Computed values

## isolated Zr adatom at the A step of stepped Al(111) (square microfacet)
PBEsol results
remark: the same calculation in r2SCAN+rVV10 missed its lab check on metal adatoms; the adatom is metastable, as it's lower once it enters or rearranges the surface
adatom adsorption energy at the lower step edge, referenced to the isolated atom (negative if bound): -6.048 eV